Formula & Symmetry & Functional & Result \\
\hline
C11H12F3NO2 & P21 & r2SCAN+rVV10 shifted to the HSE06 gap & refractive index at 589 nm (at 27° from a) 1.59; refractive index at 589 nm (along b) 1.71; refractive index at 589 nm (at 36° from c) 1.72 \\
CuZnGaSe$_{3}$ & No. 8 & r2SCAN shifted to the HSE06 gap & refractive index at 589 nm (along b) 2.82; refractive index at 589 nm (at 53° from a) 3.00; refractive index at 589 nm (at 28° from c) 3.06 \\
Na$_{2}$BeSnF$_{6}$ & No. 1 & r2SCAN shifted to the HSE06 gap & refractive index at 589 nm (at 25° from a) 1.52; refractive index at 589 nm (at 53° from c) 1.54; refractive index at 589 nm (at 20° from b) 1.55 \\
CdZnSe$_{2}$ & No. 156 & r2SCAN+rVV10 shifted to the HSE06 gap & refractive index at 589 nm (across c) 2.67; refractive index at 589 nm (along c) 2.82 \\
La$_{2}$PdInO$_{6}$ & No. 14 & r2SCAN shifted to the HSE06 gap & refractive index at 589 nm (at 27° from a) 2.68; refractive index at 589 nm (at 61° from c) 2.77; refractive index at 589 nm (at 9° from b) 3.10 \\
osmium oxide tetrafluoride & No. 19 & r2SCAN+rVV10 shifted to the HSE06 gap & refractive index at 589 nm (along a) 2.07; refractive index at 589 nm (along b) 1.92; refractive index at 589 nm (along c) 1.85 \\
Cs$_{2}$TeO$_{2}$F$_{4}$ & No. 12 & r2SCAN shifted to the HSE06 gap & refractive index at 589 nm (at 28° from c) 1.56; refractive index at 589 nm (along b) 1.58; refractive index at 589 nm (at 31° from a) 1.66 \\
CsCm(SeO4)2 & P-3 & r2SCAN shifted to the HSE06 gap & refractive index at 589 nm (across c) 1.64; refractive index at 589 nm (along c) 1.67 \\
GeTa$_{2}$O$_{6}$ & No. 9 & r2SCAN shifted to the HSE06 gap & refractive index at 589 nm (at 41° from c) 2.28; refractive index at 589 nm (along b) 2.30; refractive index at 589 nm (at 41° from a) 2.40 \\
In(TeO$_{3}$)Cl & No. 14 & r2SCAN+rVV10 shifted to the HSE06 gap & refractive index at 589 nm (perpendicular to the bc plane) 2.01; refractive index at 589 nm (along b) 2.01; refractive index at 589 nm (along c) 2.18 \\
NaCuMnSe$_{2}$ & No. 156 & r2SCAN shifted to the HSE06 gap & refractive index at 589 nm (across c) 2.78; refractive index at 589 nm (along c) 2.69 \\
Tl$_{2}$PtBr$_{4}$Cl$_{2}$ & No. 12 & r2SCAN+rVV10 shifted to the HSE06 gap & refractive index at 589 nm (nearly perpendicular to the bc plane) 2.37; refractive index at 589 nm (at 5° from c) 2.54; refractive index at 589 nm (along b) 2.54 \\